Simulation summary

DFT (r2SCAN) predicts that Na5Cu4O9 (C2/m) has a density ρ of 4.11 g/cm³, an energy above the convex hull of competing phases of 41 meV atom⁻¹ and a cohesive energy per atom of 3.71 eV atom⁻¹. DFT (r2SCAN) predicts that Rb6NaSbTe (Imm2) has a density ρ of 2.41 g/cm³, an energy above the convex hull of competing phases of 91 meV atom⁻¹ and a cohesive energy per atom of 1.71 eV atom⁻¹. r2SCAN+U gives BeFe2(TeO3)4 (Cc) a density ρ of 4.70 g/cm³. DFT (r2SCAN) gives K2PdS2 (Immm) a density ρ of 3.41 g/cm³ and an energy above the convex hull of competing phases of -72 meV atom⁻¹. r2SCAN+U predicts that NaMnF5 (C2/c) has a density ρ of 3.07 g/cm³ and an energy above the convex hull of competing phases of 22 meV atom⁻¹. r2SCAN+rVV10 predicts that Mg(HSO4)2·H2O (C2/c) has a density ρ of 2.46 g/cm³, an energy above the convex hull of competing phases of 27 meV atom⁻¹ and a cohesive energy per atom of 4.25 eV atom⁻¹. r2SCAN+rVV10 predicts that BaGa2GeTe6 (P1) has a density ρ of 5.52 g/cm³ and a cohesive energy per atom of 3.38 eV atom⁻¹. DFT (r2SCAN) gives Rb2HgO2 (I4/mmm) a density ρ of 5.50 g/cm³, an energy above the convex hull of competing phases of -248 meV atom⁻¹ and a cohesive energy per atom of 2.68 eV atom⁻¹.